a (010)-oriented Cs2K2OsO4 surface (space group C2/m) (9.6 Å film) was studied in AM05, where its electron affinity χ equals 1.65 eV. The (11-20) surface of In3GaPSb3 (space group R3m) (4.4 Å film) was studied in r²SCAN, where its electron affinity χ equals 3.68 eV. Within LDA, a 2D slab of Pt2PdSe6 (space group P-31m) (2 layers) is found to have an electron affinity χ of 4.90 eV. Within LDA, a (101)-oriented tetragonal LiLuF4 surface (9.2 Å film) is found to have an electron affinity χ of 2.18 eV. Within LDA, a (101)-oriented BaZnTiSe4 surface (space group P4/nbm) (9.6 Å film) is found to have an electron affinity χ of 3.90 eV. A 2D slab of ordered In0.25Ga0.75Se was studied in HSE06 (remark: doubtful), where its electron affinity χ equals 3.82 eV. Within r²SCAN, a (001)-oriented ZnSb2 surface (space group P21/c) (8.6 Å film) is found to have an electron affinity χ of 3.76 eV. a (110)-oriented ordered In0.5Al0.5P surface (space group I-42d) (8.0 Å film) was studied in r²SCAN, where its electron affinity χ equals 3.95 eV. Within SOGGA, the (110) surface of Tl2Cu2SnSe4 (space group Fmm2) (12.0 Å film) is found to have an electron affinity χ of 4.48 eV. Within HSE06, a (100)-oriented Ba2InO3Cl surface (space group P4/nmm) (6.3 Å film) is found to have an electron affinity χ of 2.43 eV. A neutral vacancy on the O sublattice (V_{O}) (next to 1 Mg and 2 Si) in a sheet of MgSnSi2O6 (30-atom cell) was studied in SCAN+rVV10 (remark: doubtful), where its electron affinity χ equals 0.83 eV. Within HSE06, a (100)-oriented ordered Mg0.4Cd0.2Zn0.4Te surface (space group I-4m2) (4.4 Å film) is found to have an electron affinity χ of 3.00 eV. The (10-10) surface of MgCdZnS3 (space group P63mc) (6.9 Å film) was studied in HSE06, where its electron affinity χ equals 3.78 eV. Within HSE06, a (010)-oriented Ga2V2O7 surface (space group C2/m) (8.5 Å film) is found to have an electron affinity χ of 4.38 eV. Within TASK, the (11-20) surface of Ti2Fe3Sb2 (space group R3m) (10.4 Å film) is found to have an electron affinity χ of 3.54 eV. a (001)-oriented LiCdBO3 surface (space group P-1) (5.5 Å film) was studied in BEEF-vdW, where its electron affinity χ equals 3.27 eV. Within HSE06, Se substituting for Br (next to 3 Pb) in a sheet of CaPb2Br6 (1 in 18) is found to have an electron affinity χ of 6.18 eV. Within r²SCAN, a (11-20)-oriented ordered In0.4Al0.6P surface (space group R3m) (4.0 Å film) is found to have an electron affinity χ of 3.64 eV. a (010)-oriented Ga2Ti2O7 surface (space group P21/c) (4.9 Å film) was studied in WC, where its electron affinity χ equals 4.06 eV. Within rMS-RPBEl, the (11-20) surface of Ga3AlP2Sb2 (space group P3m1) (10.2 Å film) is found to have an electron affinity χ of 3.75 eV. Within r²SCAN+rVV10, a sheet of ScInS3 (space group Cmc21) (2 layers) is found to have an electron affinity χ of 4.45 eV. a (100)-oriented Tl2HgSiSe4 surface (space group I-42m) (11.9 Å film) was studied in LDA, where its electron affinity χ equals 4.64 eV. a (010)-oriented RhNbO4 surface (space group P2/c) (11.4 Å film) was studied in PBEsol, where its electron affinity χ equals 5.71 eV. a (10-10)-oriented PbAl2ZrO6 surface (space group P-3m1) (11.9 Å film) was studied in vdW-DF3-opt2, where its electron affinity χ equals 3.25 eV.